First-principles data

When dicobalt hexacarbonyl tert-butylacetylene adsorbed on amorphous Al2O3 with 7.2 F per nm² (coverage 0.45 per nm², intact) is calculated with r2SCAN+rVV10 (remark: not checked against measurements; one small patch, and a learned potential made the glass; the surface is metastable, as it has a lower form), the adsorption energy E_ads (negative = exothermic) is -1.33 eV. When the recoil ejection of H from the surface of p(2×2)-reconstructed Si(100) slab (initially adsorbate-free, tilted dimers) with H added at a surface density of 8.5 nm⁻² (kick along the outward normal to the H atom, which has 1 H-Si bond to the surface and is outermost, 1.18 nm² cell at 0 K, one trajectory after a recoil of 3.702 eV) is calculated with r2SCAN molecular dynamics, the normal component of the H kinetic energy after 2.13 fs is 2.61 eV, the normal component of the H kinetic energy after 4.93 fs is 1.21 eV, the normal component of the H kinetic energy after 9.1 fs is 0.53 eV and the normal component of the H kinetic energy after 15.04 fs is 0.26 eV. When V_In-Al_Zn in monoclinic InGaZnO4 in #10 (with its cations ordered, on the In site with 6 O neighbours at a mean 2.19 Å, net spin 1 μB at charge -1 and 0 μB at charge -2) is calculated with DD-r2SCAN + one-dimensional multiphonon theory with HSE06 coupling (remark: from an extrapolated curve; such values missed their lab check badly, and real capture can be far faster), the direct non-radiative multiphonon capture cross-section for holes at 300 K, defect initially in charge state -2 is 3.5e-15 cm². When La_Zr-Ga_Zr in m-ZrO2 (charge -1, spin 1/2, about C1 symmetry, nucleus: Zr with 7 O at 2.02 to 2.34 Å, 2.14 Å from the atom with the most spin) is calculated with r2SCAN on HSE06 geometries (remark: this charge is never the stable one; the isotropic part lacks core polarization; in a test radical the isotropic part was over 25% off the all-electron value), the ⁹¹Zr anisotropic hyperfine coupling constant b (A∥ = a + 2b) is -1.10 MHz. We ran PBE0-D3(BJ) on r2SCAN+rVV10 geometries on one N2 molecule in Sc2O3 (amorphous) (at one cell's bottleneck, in a ring of 4 Sc and 4 O atoms, centred 0.56 Å from the nearest atom of the undisturbed glass, closest contact N to Sc 2.19 Å) (remark: not checked against measurements; a learned potential made the glass; bonds of the glass change; for the intact gas, which may also react with the glass; a lower path may be missing) and found that its gas permeation barrier, taken as the maximum insertion energy along the easiest path through the glass with respect to the free gas is 4.41 eV and its overall diffusion barrier along the optimal minimum-energy path (MEP) through the glass, referenced to the lowest-energy site is 2.32 eV. When SiCl4* → SiCl3* + Cl* on the Ni-terminated (100) surface of δ-Ni2Si (b < a < c setting) with 2.9 PF3/nm² preadsorbed (1.05 nm² cell) is calculated with r2SCAN+rVV10//rev-vdW-DF2 (remark: not checked against measurements), the ΔrE for separately adsorbed species is -1.42 eV. When a Zn atom (bonded to 4 O; 3.09 Å from the defect) at an O vacancy holding one H (charge -1; as H on metal; the missing O was bonded to 2 Ga and 2 Zn; nearest metals Ga at 1.8 Å, Zn at 2.2 Å, Ga at 2.4 Å, Zn at 3.3 Å and Ga at 3.6 Å) in amorphous In-Ga-Zn oxide (In:Ga:Zn = 1:3:2) is calculated with r²SCAN (remark: not checked against measurements; a learned potential made the glass; metals trap two of the electrons, and in HSE06 such forms are almost never as stable as charge +1; without the cell's charged background, about 0.2 eV higher per unit of positive charge; with the core hole its sign may differ), the initial-state contribution to the Zn 1s binding energy shift from the average over Zn atoms in the defect-free film is 0.23 eV and the Zn 1s binding energy shift without final-state effects, relative to the same atom in the absence of the defect is 0.04 eV. We ran RPBE at r2SCAN's lattice on P_N-P_N in wurtzite GaN (charge 0, Cs symmetry, local vibrational mode: the highest of 4, mainly a stretch of Ga-P, in a phonon gap) (remark: its lab check passed, but had no case like this) and found that its ν_harm is 488 cm⁻¹. When the reaction MoH2(EtCp)2* → MoH2(EtCp)* + (EtCp)* on Mo(110) precovered with 9.1 O per nm² (1.75 nm² cell) is calculated with harmonic transition-state theory on optB88-vdW//rev-vdW-DF2 (remark: the same calculation in rev-vdW-DF2 missed its lab check on clean surfaces' barriers; an adsorbate's ring lies on the surface, and has nearly left its metal; may be too fast, as any rise to the separated fragments isn't counted), the log10 of the forward rate constant in s⁻¹ at 200 °C is 10.0, the log10 of the forward rate constant in s⁻¹ at 300 °C is 10.4 and the log10 of the forward rate constant in s⁻¹ at 400 °C is 10.7. When the etch step (*O)3Si(OH) + HF(g) + H2O(g) → (*O)2SiF(OH) + *OH + H2O(g) (HF breaking the Si-O back bond, with H2O as the proton's relay) on silanol-terminated alpha-cristobalite SiO2 (101) surface, 4.9 OH nm⁻², all single silanols (1.63 nm² cell) is calculated with transition-state theory on ωB97M-V//r2SCAN+rVV10 with a CCSD(T) cluster correction (remark: r2SCAN+rVV10 missed its lab check on barriers), the log10 k_ads→TS (s⁻¹) at 25 °C, adsorbed state as reactant is -9.5, the log10 k_ads→TS (s⁻¹) at 250 °C, adsorbed state as reactant is -0.2 and the log10 k_ads→TS (s⁻¹) at 600 °C, adsorbed state as reactant is 4.8. When H_i in diamond-cubic Ge (charge -1) is calculated with HSE06 (partly with r2SCAN force constants) + T-matrix (remark: not checked against measurements; from a small supercell, whose images affect the defect strongly), the lowest frequency of resonant phonon scattering, identified from phase shifts, sharp or broad is 1.9 THz. When an O atom (bonded to 1 In and 3 Zn; 2.51 Å from the defect) at an O vacancy holding one H (charge -1; as H on metal; the missing O was bonded to 1 In and 2 Zn; nearest metals Zn at 1.2 Å, In at 1.8 Å, Zn at 2.0 Å, Zn at 3.2 Å and Zn at 3.3 Å) in amorphous indium gallium zinc oxide with an atomic ratio of In:Ga:Zn = 2:1:3 is calculated with r²SCAN (remark: not checked against measurements; a learned potential made the glass; it may ionize in a larger cell; metals trap two of the electrons, and in HSE06 such forms are almost never as stable as charge +1; without the cell's charged background, about 0.2 eV higher per unit of positive charge; with the core hole its sign may differ), the initial-state contribution to the O 1s binding energy shift from the average over O atoms in the defect-free film is -0.29 eV and the O 1s binding energy shift without final-state effects, relative to the same atom in the absence of the defect is -0.17 eV.